HSE12 gives Ti2PdS6 (P-1) a computed direct gap Eg,dir of 1.631 eV. HSE06 hybrid DFT predicts that a (010) film of Cu2SiS3 (about 11 Å thick (on the ordered crystal's own axes), with Se for the outermost S) has a computed direct gap Eg,dir of 1.178 eV. HISS predicts that CsVCl6 (F-43m) has a computed direct gap Eg,dir of 2.637 eV. SG4 predicts that SrHN(110) (Pnma) (film thickness 10.4 Å) has a computed direct gap Eg,dir of 1.476 eV.